tetragonal Sc2Mg8Ag (P4/mmm) | r2SCAN meta-GGA | Sc 3d orbital occupancy per atom: 2.3 | mean energy of the filled scandium 3d states measured from the Fermi level: -0.93 eV | Ag 4d orbital occupancy per atom: 9.9 | mean energy of the filled silver 4d states measured from the Fermi level: -5.39 eV
monoclinic Ni3PdCu (C2/m) | r2SCAN meta-GGA | Fermi-level DOS projected onto Ni 3d orbitals (per eV per Ni atom): 1.19 | Fermi-level DOS projected onto Pd 4d orbitals (per eV per Pd atom): 0.48 | Fermi-level DOS projected onto Cu 3d orbitals (per eV per Cu atom): 0.26
SrAu2In3 (C2/m) | r2SCAN meta-GGA | average volume of strontium atoms by Bader partitioning: 19.9 Å^3 | average volume of gold atoms by Bader partitioning: 28.6 Å^3 | average volume of indium atoms by Bader partitioning: 24.5 Å^3
orthorhombic Dy2OS2 (Pnma) | r2SCAN meta-GGA | zz component of the O electric-field-gradient tensor in its principal axis system: -0.76 ×10²¹ V/m² | EFG asymmetry (O): 0.41 | size of the O NMR quadrupolar coupling C_Q: 0.472 MHz | highest-frequency O NQR line: 0.137 MHz
stannite-type Cu2CoSnS4 | r2SCAN meta-GGA | Co–S nearest-neighbor distance: 2.29 angstrom | Cu–S nearest-neighbor distance: 2.29 angstrom | Sn–S nearest-neighbor distance: 2.45 angstrom
monoclinic Ba4Mn3CmO12 (C2/m) | r2SCAN+U | Mn–O nearest-neighbor distance: 1.86 angstrom | minimum Cm–O interatomic distance: 2.11 angstrom | Ba–O nearest-neighbor distance: 2.78 angstrom
C12H36AlCl3O6S6 (R-3) | r2SCAN+rVV10 | conduction-band effective mass parallel to the ab plane: 3.8 m₀ | electron mass parallel to the c-axis: 2.4 m₀
ThCr2Si2-type BaNi2As2 | r2SCAN meta-GGA | absorption cross section per particle volume (C_abs/V) for a small sphere immersed in water, 400 to 700 nm: 24 μm²/μm³ | absorption cross section per particle volume (C_abs/V) for a small sphere immersed in water, 700 to 1350 nm: 13 μm²/μm³
tetragonal Ca2La4Bi3N2 (I4/mmm) | r2SCAN+rVV10 | D(E_F) with spin-orbit interaction: 0.31 per eV per atom
rhombohedral DyOF | r2SCAN meta-GGA | Pugh's ratio B/G: 2.11 | speed of sound (longitudinal): 5.47 km/s | transverse sound velocity: 2.95 km/s | Debye-averaged speed of sound: 3.29 km/s | Debye characteristic temperature: 417 K | glass limit of κ_lat: 1.1 W/mK
monoclinic CuCo(SO4)2 (P21/c) | r2SCAN+U | net spin moment: 0.00 μB per atom
monoclinic BaSr2Al2P4 (C2/m) | r2SCAN+rVV10 | zz component of the Ba electric-field-gradient tensor in its principal axis system: -12.7 ×10²¹ V/m² | EFG asymmetry (Ba): 0.95 | size of the Ba NMR quadrupolar coupling C_Q: 72.2 MHz | highest-frequency Ba NQR line: 41.2 MHz | zz component of the Sr electric-field-gradient tensor in its principal axis system: 5.70 ×10²¹ V/m² | EFG asymmetry (Sr): 0.29